DFT results

* bilayer of GaSe-type Ga2SeTe (Se-Ga-Ga-Te from the bottom) midway between AbbA BaaB and AbbA CbbC stacking, site letters run upward through the stack, cations lowercase and anions uppercase: HSE06-D3(BJ) on r²SCAN+rVV10 geometries (remark: not checked against measurements) electrostatic potential jump from the vacuum below to the vacuum above 665.4 mV
* a bilayer of GaSe-type Ga2SSe (S-Ga-Ga-Se from the bottom) on PtSe2 in AbC BaaB stacking, sites lettered from the bottom, anions in capitals, strained to a common lattice: HSE06-D3(BJ) on r²SCAN+rVV10 geometries (remark: not checked against measurements) electrostatic potential jump from the vacuum below to the vacuum above 262.2 mV
* 6L MoS2 stack with AbA BcB CaC BcB CaC AbA stacking, site letters run upward through the stack, cations lowercase and anions uppercase: HSE06-D3(BJ) on r²SCAN+rVV10 geometries (remark: not checked against measurements) electrostatic potential jump from the vacuum below to the vacuum above -152.7 mV, OOP 2D polarization (positive when pointing up) -1.352 pC/m
* two-layer PtSSe on ZrS2 heterostructure in the AbC AcB stacking, with S-Pt-Se sequence from the bottom in the top layer, sites labeled bottom to top, uppercase for anions and lowercase for cations, strained to the same lattice parameter: rev-vdW-DF2 (remark: not checked against measurements) electrostatic potential jump from the vacuum below to the vacuum above 658.5 mV, rigid-layer shear mode frequency 17.5 1/cm, rigid-layer compressional mode frequency 35.9 1/cm
* SnSSe-on-ZrSe2 bilayer, AbC AbC stacked, with the SnSSe layer ordered S-Sn-Se upward, sites labeled bottom to top, uppercase for anions and lowercase for cations, strained to the same lattice parameter: optB86b-vdW (remark: not checked against measurements) electrostatic potential jump from the vacuum below to the vacuum above 205.5 mV, rigid-layer shear mode frequency 19.3 1/cm, rigid-layer compressional mode frequency 31.9 1/cm
* two-layer PtSSe on PtS2 heterostructure in the AbC CaB stacking, with S-Pt-Se sequence from the bottom in the top layer, sites labeled bottom to top, uppercase for anions and lowercase for cations, strained to the same lattice parameter: HSE06-D3(BJ) on r²SCAN+rVV10 geometries (remark: not checked against measurements) electrostatic potential jump from the vacuum below to the vacuum above 762.3 mV
* a bilayer of SnSSe (S-Sn-Se from the bottom) on HfSe2 in AbC AbC stacking, sites lettered from the bottom, anions in capitals, strained to a common lattice: optB86b-vdW (remark: not checked against measurements) electrostatic potential jump from the vacuum below to the vacuum above 196.1 mV, rigid-layer shear mode frequency 17.5 1/cm, rigid-layer compressional mode frequency 29.2 1/cm
* a bilayer of SnSSe (Se-Sn-S from the bottom) on SnS2 midway between AbC AbC and AbC BcA stacking, sites lettered from the bottom, anions in capitals, strained to a common lattice: rev-vdW-DF2 (remark: not checked against measurements) electrostatic potential jump from the vacuum below to the vacuum above -258.0 mV